Calculated properties

We ran PBE on SnCSi6 (P-42m, tetragonal) (uniaxial strain ε = +2.25% along [001]) and found that its a-axis length is 5.347 Å, its c-axis length is 5.374 Å, its theoretical density is 3.234 g/cm3, its average nearest-neighbor distance ⟨dNN⟩ is 2.184 Å, its shortest C–neighbor distance in the first coordination shell is 2.037 Å and its largest C–ligand distance in the first coordination shell is 2.037 Å.
When AlCo2Ti (P4/mmm, tetragonal) ((001) in-plane biaxial strain of +1%) is calculated with PBE, the a-axis length is 2.975 Å, the c-axis length is 5.707 Å, the theoretical density is 6.336 g/cm3, the average nearest-neighbor distance ⟨dNN⟩ is 2.541 Å, the shortest Al–neighbor distance in the first coordination shell is 2.544 Å and the largest Al–ligand distance in the first coordination shell is 2.544 Å.
When AlWN2 (P3m1, trigonal) ((0001) in-plane biaxial strain of +2.4%) is calculated with r2SCAN, the a-axis length is 3.050 Å, the c-axis length is 5.699 Å, the theoretical density is 8.640 g/cm3, the average nearest-neighbor distance ⟨dNN⟩ is 1.910 Å, the shortest Al–neighbor distance in the first coordination shell is 1.861 Å and the largest Al–ligand distance in the first coordination shell is 1.880 Å.
We ran PBE+D3(BJ) on MoWS3Se (P3m1, trigonal) (pressurized to 2 GPa) and found that its a-axis length is 3.163 Å, its c-axis length is 12.01 Å, its theoretical density is 7.263 g/cm3, its average nearest-neighbor distance ⟨dNN⟩ is 2.418 Å, its shortest Mo–neighbor distance in the first coordination shell is 2.390 Å and its largest Mo–ligand distance in the first coordination shell is 2.512 Å.
When W2AlN3 (Immm) (at 12 GPa) is calculated with PBEsol, the a-axis length is 2.798 Å, the b is 4.115 Å, the c-axis length is 9.516 Å, the theoretical density is 13.24 g/cm3, the average nearest-neighbor distance ⟨dNN⟩ is 2.007 Å and the shortest W–neighbor distance in the first coordination shell is 2.099 Å.
When LuYSi2O7 (C2/m, monoclinic) ((100) in-plane biaxial strain of -1%) is calculated with r2SCAN, the a-axis length is 10.54 Å, the b is 8.823 Å, the c-axis length is 6.762 Å, the theoretical density is 5.134 g/cm3, the average nearest-neighbor distance ⟨dNN⟩ is 1.734 Å and the shortest Y–neighbor distance in the first coordination shell is 2.230 Å.
Experimentally, unstrained PbCrO4 (crocoite, P21/c) has a density of 6 g/cm³. When PbCrO4 (Cmmm, orthorhombic) ((001) in-plane biaxial strain of -0.5%) is calculated with PBEsol, the a-axis length is 6.642 Å, the b is 6.688 Å, the c-axis length is 3.146 Å, the theoretical density is 7.679 g/cm3, the average nearest-neighbor distance ⟨dNN⟩ is 1.944 Å and the shortest Pb–neighbor distance in the first coordination shell is 2.135 Å.
When Ge2SiC (R3m, rhombohedral) is calculated with LDA, the a-axis length is 3.529 Å, the c-axis length is 17.65 Å, the theoretical density is 4.850 g/cm3 and the average nearest-neighbor distance ⟨dNN⟩ is 2.037 Å.
Experiment gives MnS (alabandite, Fm-3m) a density of 4.05 g/cm³ (given as specific gravity, natural mineral). When manganese(II) sulfide (R-3m, rhombohedral) is calculated with PBEsol, the a-axis length is 3.573 Å, the c-axis length is 8.653 Å, the theoretical density is 4.530 g/cm3 and the average nearest-neighbor distance ⟨dNN⟩ is 2.517 Å.
When Al3YSc2O9 (Cmmm, orthorhombic) is calculated with PBE, the a-axis length is 5.204 Å, the b is 15.70 Å, the c-axis length is 3.676 Å, the theoretical density is 4.463 g/cm3, the average nearest-neighbor distance ⟨dNN⟩ is 1.930 Å and the shortest Al–neighbor distance in the first coordination shell is 1.815 Å.
When GaIn3O6 (R3, rhombohedral) ((0001) in-plane biaxial strain of -2%) is calculated with PBE, the a-axis length is 5.346 Å, the c-axis length is 14.72 Å, the theoretical density is 6.975 g/cm3, the average nearest-neighbor distance ⟨dNN⟩ is 2.059 Å, the shortest In–neighbor distance in the first coordination shell is 2.116 Å and the largest In–ligand distance in the first coordination shell is 2.293 Å.
We ran PBE on Ni3PdSi4 (Pm, monoclinic) (uniaxial strain ε = -0.5% along [100]) and found that its a-axis length is 5.285 Å, its b is 3.378 Å, its c-axis length is 5.797 Å, its theoretical density is 6.335 g/cm3, its average nearest-neighbor distance ⟨dNN⟩ is 2.321 Å and its shortest Ni–neighbor distance in the first coordination shell is 2.257 Å.
When FeRhSr3O6 (R-3c, rhombohedral) is calculated with PBE+U, the a-axis length is 9.686 Å and the c-axis length is 11.10 Å.
When Mn2OTe (P3m1, trigonal) is calculated with PBE, the a-axis length is 3.578 Å, the c-axis length is 6.984 Å, the theoretical density is 5.434 g/cm3 and the average nearest-neighbor distance ⟨dNN⟩ is 2.181 Å.
We ran r²SCAN+D3(BJ) on Bi2Lu2AsCl (P3m1, trigonal) (pressurized to 3 GPa) and found that its a-axis length is 3.758 Å, its c-axis length is 25.69 Å, its theoretical density is 9.285 g/cm3, its average nearest-neighbor distance ⟨dNN⟩ is 2.902 Å, its shortest Bi–neighbor distance in the first coordination shell is 2.798 Å and its largest Bi–ligand distance in the first coordination shell is 3.758 Å.
We ran PBE on NaP2BiSe6 (P21) (-0.5% biaxial strain in the (001) plane) and found that its a-axis length is 7.013 Å, its b is 7.565 Å, its c-axis length is 10.08 Å, its theoretical density is 4.772 g/cm3, its average nearest-neighbor distance ⟨dNN⟩ is 2.360 Å and its shortest Bi–neighbor distance in the first coordination shell is 2.878 Å.
We ran PBE on Ti6GaBSb (P-6) (at 12 GPa) and found that its a-axis length is 6.833 Å, its c-axis length is 3.309 Å, its theoretical density is 6.075 g/cm3, its average nearest-neighbor distance ⟨dNN⟩ is 2.490 Å, its shortest Sb–neighbor distance in the first coordination shell is 2.723 Å and its largest Sb–ligand distance in the first coordination shell is 2.733 Å.
When InSc2N3 (Immm, orthorhombic) is calculated with PBEsol, the a-axis length is 3.214 Å, the b is 4.530 Å, the c-axis length is 9.560 Å, the theoretical density is 5.887 g/cm3 and the average nearest-neighbor distance ⟨dNN⟩ is 2.221 Å.
When SnCu4SiO8 (I-4, tetragonal) is calculated with PBEsol, the a-axis length is 7.054 Å, the c-axis length is 6.803 Å, the theoretical density is 5.190 g/cm3 and the average nearest-neighbor distance ⟨dNN⟩ is 1.829 Å.
We ran PBE on Ti2PbCaO6 (P4/mmm, tetragonal) and found that its a-axis length is 3.922 Å, its c-axis length is 7.858 Å, its theoretical density is 6.031 g/cm3 and its average nearest-neighbor distance ⟨dNN⟩ is 2.110 Å.
When scandium tantalate (I-4m2, tetragonal) is calculated with PBEsol, the a-axis length is 3.925 Å, the c-axis length is 10.22 Å, the theoretical density is 6.117 g/cm3 and the average nearest-neighbor distance ⟨dNN⟩ is 1.991 Å.
We ran PBEsol on a freestanding sheet of Ga6TeSe3S2 and found that its a-axis length is 6.470 Å, its average nearest-neighbor distance ⟨dNN⟩ is 2.425 Å and its vertical height h between the lowest and highest atoms is 4.932 Å.
When CuPt-ordered In2AsSb is calculated with PBE, the a-axis length is 4.537 Å, the c-axis length is 22.25 Å, the theoretical density is 5.356 g/cm3 and the average nearest-neighbor distance ⟨dNN⟩ is 2.731 Å.
When TiNiGeSi (Pm) (+3% uniaxial strain along [100]) is calculated with PBEsol, the a-axis length is 6.122 Å, the b is 2.863 Å, the c-axis length is 6.423 Å, the theoretical density is 6.118 g/cm3, the average nearest-neighbor distance ⟨dNN⟩ is 2.431 Å and the shortest Si–neighbor distance in the first coordination shell is 2.344 Å.